## PdCu8, slab model of the (100) surface, film thickness ~12 Å, {110}-oriented with respect to the parent cubic axes, Au in place of the outermost Cu
WC results
electronic density of states near the Fermi level (within about 0.2 eV): 0.279 states/eV per atom

## LaZn2As2 (P-3m1, no. 164)
vdW-DF2 results
electronic density of states near the Fermi level (within about 0.2 eV): 0.403 states/eV per atom

## YScMn2CSi2(010) surface (Cm, no. 8), 9.2 Å thick
HSE06 results
electronic density of states near the Fermi level (within about 0.2 eV): 0.407 states/eV per atom
spin polarisation near the Fermi level: 24.13 %
largest local spin magnetic moment μ_spin: 3.289 μB

## TiCrAlC (P-6m2, no. 187)
r²SCAN+rVV10 results
electronic density of states near the Fermi level (within about 0.2 eV): 0.674 states/eV per atom

## Hf2TaS4Se2 (C2/m, no. 12), freestanding sheet, number of layers: 4
HSE06+D3(BJ) results
electronic density of states near the Fermi level (within about 0.2 eV): 0.264 states/eV per atom

## Hf3Co2NiSi3(11-20) surface (P3m1, no. 156), 3.9 Å thick
r²SCAN results
electronic density of states near the Fermi level (within about 0.2 eV): 0.636 states/eV per atom

## Au3In4Sb2(010) surface (Immm, no. 71), 4.7 Å thick
r²SCAN results
remark: doubtful
electronic density of states near the Fermi level (within about 0.2 eV): 0.325 states/eV per atom

## RhNiP(100) surface (P4/nmm, no. 129), 6.9 Å thick
BEEF-vdW results
electronic density of states near the Fermi level (within about 0.2 eV): 0.519 states/eV per atom